DFT results

compound	system	theory	remark	macroscopic migration barrier, highest saddle on the easiest long-range path minus deepest-site energy, q = +1 [eV]
interstitial H in non-crystalline In-Ge oxide of metal ratio In:Ge = 5:1	155-atom sample no. 4	DFT-r2SCAN	a learned potential made the glass; the activation energy is too high, to judge by measurements on In-Ga-Zn oxides	1.16
H_i in a-In-Hf-Zn-O (In:Hf:Zn = 3:1:2)	145-atom sample no. 2	DD-PBE0	a learned potential made the glass; the activation energy is too high, to judge by measurements on In-Ga-Zn oxides	1.19